Within LDA, ordered NbPd$_2$In$_{0.5}$Ga$_{0.5}$ (Pmmm, no. 47) (+2.25% shear strain between [001] and [100]) is found to have a density of states within about 0.2 eV of the Fermi level of 0.658 states/eV per atom.
Within LDA, MnCdZn2 (I4/mmm) is found to have a formation energy of 0.22 eV per atom.
Within HSE, Ag2AuAl (P4/mmm) is found to have a calculated band gap of 0.00 eV.
MgZrIn (P4/nmm, no. 129) was studied in HSE, where its density of states within about 0.2 eV of the Fermi level equals 0.507 states/eV per atom.
Within LDA, Zr$_2$Co$_2$Li (Immm, no. 71) (-3% uniaxial strain along [010]) (remark: doubtful: the average over energy may be far from the value at the Fermi level itself, and can even change the other way) is found to have a density of states within about 0.2 eV of the Fermi level of 0.786 states/eV per atom.
LuRhH$_6$ (R$\bar{3}$m, no. 166) was studied in TPSS (remark: doubtful), where its electron effective mass equals 0.53 electron masses.
Pb$_2$TiO$_4$ (I4/mmm, no. 139) was studied in AM05, where its volume equals 13.8 Å³ per atom.
Within SevenNet-0 (machine-learned potential), KVCl$_6$ (F$\bar{4}$3m, no. 216) (+2% uniaxial strain along [111]) is found to have an energy relative to the unstrained cell of 0.331 meV/atom and a uniaxial stress, positive in tension of 0.173 GPa.
RbIrS2 (P63/mmc) was studied in WC, where its electron effective mass equals 0.37 electron masses.
Within r²SCAN, Ti8Co7Ir (I4/mmm) (at 8 GPa) is found to have a volume of 13.0 Å³ per atom.
ordered Si$_{0.25}$Ge$_{0.75}$ (P3m1, no. 156) was studied in HSEsol, where its calculated band gap equals 0.73 eV.
La$_6$PAs$_5$ (C2/m, no. 12) was studied in HSE (remark: doubtful: the gap is so narrow that the bands may be crossed or inverted), where its calculated band gap equals 0.02 eV.